Q: What does DFT-r2SCAN give for a (001) surface slab of LaIrGe (~10 Å thick, indexed on the ordered crystal's axes, outermost La replaced by Sc)?
A: The work function Φ is 4.24 eV.

Q: What does DFT-r2SCAN give for Rb2ThPbS4 [P2/m]?
A: The a is 7.446 angstrom, the lattice parameter b is 4.276 angstrom and the lattice constant c is 8.002 angstrom.

Q: What does DFT-HSE06 give for silver at the copper position (Ag_Cu) (site 1 of 2) in Sr2Cu3O5 [Cmmm] (1 in every 12 substituted)?
A: The substitution energy E_sub is 0.95 eV.

Q: What does DFT-HSE06 give for boron at the mercury position (B_Hg) in stannite Cu2HgGeS4 (1 in every 4 substituted) (remark: doubtful: it includes the strain energy of another functional's geometry)?
A: The substitution energy E_sub is 1.94 eV.